At the revPBE level, ε-TiH₂ (ε_biax = -0.5% in the (110) plane) shows a lowest optical phonon frequency at Γ (imaginary shown as negative) of 1069 cm⁻¹. According to PBE+D3, Sn₆C₅ (No. 12) has a lowest optical phonon frequency at Γ (imaginary shown as negative) of 67.13 cm⁻¹. At the AM05 level, LaBi3 (Pm-3m) shows a lowest optical phonon frequency at Γ (imaginary shown as negative) of 74.17 cm⁻¹. At the SevenNet-0 (machine-learned potential) level, CaSbBr (No. 69) shows a lowest optical phonon frequency at Γ (imaginary shown as negative) of 19.45 cm⁻¹. At the DFT (PBE) level, ScAlN₂ (No. 156) (ε_[11-20] = +3.6%, uniaxial) shows a lowest optical phonon frequency at Γ (imaginary shown as negative) of 209.8 cm⁻¹ and a mean clamped-ion dielectric constant of 5.928. At the PET-OMat-S (machine-learned potential) level, LaBi₂FeO₆ (No. 146) shows a lowest optical phonon frequency at Γ (imaginary shown as negative) of 75.49 cm⁻¹. Measurements on unstrained ZnS (phase not stated) find an electronic permittivity of 5.13 (single crystal, square of refractive index extrapolated to long wavelength, prism refraction). At the DFT (PBEsol) level, wurtzite ZnS (P63mc) (-2.4% biaxial strain in the (0001) plane) shows a lowest optical phonon frequency at Γ (imaginary shown as negative) of 68.74 cm⁻¹ and a mean clamped-ion dielectric constant of 6.027. According to PET-OMat-S (machine-learned potential), CdSn₃O₄ (No. 221) has a lowest optical phonon frequency at Γ (imaginary shown as negative) of -289.8 cm⁻¹.